Simulation summary

LuGeNO2 [Imma] by HSE => calculated E_g 2.90 eV
monoclinic K₃Br₂ClF₆ [C2/m, No. 12] by HSE => calculated E_g 4.62 eV